Computed values

Within r2SCAN+rVV10 on rev-vdW-DF2 geometries, an ordered monolayer of the thiol C18H38S (R-SH → RS* + ½ H2, R = octadecyl) on bare tetragonal W2N(001), of the β-Mo2N type (5.46 molecules per nm², 1 per cell) (remark: not checked against measurements; the uncoated surface has a lower, rebuilt form) is found to have a grafting energy per molecule from the vapour onto the ungrafted surface (favourable when negative) of -3.82 eV.
Within optB88-vdW on rev-vdW-DF2 geometries, an ordered monolayer of the phosphonic acid C6H7O3P (R-PO(OH)2 → RPO3H* + H*, R = phenyl, H* on a surface anion) on bare GaN(10-10) surface (areal density 3.04 nm⁻², 1-molecule supercell) (remark: not checked against measurements; protons moved, so the layer isn't quite the equation's product) is found to have a grafting energy per molecule from the vapour onto the ungrafted surface (favourable when negative) of -5.66 eV.